Simulation summary

Compound & Symmetry & Case & Functional & Remark & Defect formation energy [eV] \\
\hline
CdZnTe$_2$ (cadmium zinc telluride) & P3m1 & Zn$_{Cd}^{0}$ defect, 36-atom supercell, referenced to the pure elements & r²SCAN & - & -0.04 \\
CuGe$_2$P$_3$ & Imm2 & O$_{i}^{0}$ defect, 30-atom supercell, referenced to the pure elements & GGA-PBEsol & - & -1.30 \\
MgY$_2$ZrO$_6$ (magnesium yttrium zirconium oxide) & P2$_1$/c & V$_{Mg}^{0}$ defect, 40-atom supercell, referenced to the pure elements & DFT-LDA & doubtful: it includes the strain energy of another functional's geometry & 9.77 \\
Ga$_2$AlAs$_2$Sb & Pm & V$_{As}^{0}$ defect (site 4 of 4), 24-atom supercell, referenced to the pure elements & GGA-PBEsol & - & 3.09 \\
Sn5S4Se6 & P3m1 & neutral Se vacancy (site 2 of 6), 45-atom cell, from the pure elements & DFT-LDA & doubtful: it includes the strain energy of another functional's geometry & 1.29 \\
CsNaHgTe$_2$ (cesium sodium mercury telluride) & C2/m & V$_{Na}^{0}$ defect, 30-atom supercell, referenced to the pure elements & HSE & doubtful: it includes the strain energy of another functional's geometry & 2.93 \\
Zr-Nb-W compound ZrNbW$_4$ & F$\bar{4}$3m & V$_{W}^{0}$ defect, 24-atom supercell, referenced to the pure elements & GGA-PBEsol & - & 3.40 \\
Ti-Ta-Co compound Ti$_2$Ta$_2$Co & I4/mmm & V$_{Ta}^{0}$ defect, 25-atom supercell, referenced to the pure elements & PET-OMat-S (machine-learned potential) & doubtful: it relaxed to a cell whose proportions differ from the given one's by over 8% & 1.94 \\